DFT results

According to r2SCAN molecular dynamics, the recoil ejection of H from the surface of Si0.5Ge0.5(100) with Si-bonded OH and Ge-bonded H on each dimer, placed on alternate sides of the row (individual trajectory of hydrogen recoiling perpendicularly outward from 0.64 Å below the slab's highest atom, initial kinetic energy 3.315 eV, 1 H–Ge bond to the surface, 0 K, 1.22 nm² cell) has a largest force drawing H back toward the surface of 2.58 eV/Å, a vertical distance risen by H at the point of strongest force of 0.53 angstrom, a zenith angle of the direction of travel as the ejected H clears the surface of 28 °, a kinetic energy of H parallel to the surface at the moment of escape of 0.05 eV, a slab KE as H clears the surface of 0.02 eV and a largest substrate-atom displacement u_max at the instant the emitted H gets clear of 0.07 angstrom. According to r2SCAN molecular dynamics, the recoil ejection of H from the surface of surface obtained by adding 14.3 H atoms per nm² to bare Mo(110) (single trajectory, topmost H bonded to 3 Mo atoms of the slab and given 3.303 eV of kinetic energy along the outward normal, 0.84 nm² supercell, T = 0 K) has a largest force drawing H back toward the surface of 2.10 eV/Å, a vertical distance risen by H at the point of strongest force of 0.98 angstrom, a zenith angle of the direction of travel as the ejected H clears the surface of 25 °, a kinetic energy of H parallel to the surface at the moment of escape of 0.04 eV, a slab KE as H clears the surface of 0.02 eV and a largest substrate-atom displacement u_max at the instant the emitted H gets clear of 0.04 angstrom.